Calculated properties

- TaNb2Ni2Al7 (Cm), +3% uniaxial strain along [010], other dimensions held: HSE density of states within about 0.4 eV of the Fermi level 0.393 states/eV per atom
- Co3Ir4 (I4/mmm, #139): SOGGA net magnetic moment 0.63 μB per atom
- Li2SrGeSe4 (I-42m, #121): HSE calculated smallest direct gap 2.268 eV
- Na2LaInSe4 (P2/m, #10), in the Na2LaBiSe4 lattice: r2SCAN-L calculated band gap 0.74 eV